Simulation summary

compound & system & functional & remark & segregation energy of the defect from the Al₃Sc lattice interior (negative = trapped at the boundary) [eV] \\
\hline
diffusion of the pair of substitutional Cu and a vacancy on Al sites along the Σ3 (112)[1-10] symmetric tilt grain boundary in L12 Al3Sc & - & DFT-r2SCAN & not checked against measurements & -0.47 \\
diffusion of the interstitial N along the coincidence interface of Al3Sc(111) with O-terminated α-quartz SiO2(0001) & matched at 3:4 surface cells, rotated by 30°, SiO2 strained by 1.7% and 1.7% & DFT-r2SCAN & this method missed its lab check; an idealized interface; a lower structure may exist & -1.86 \\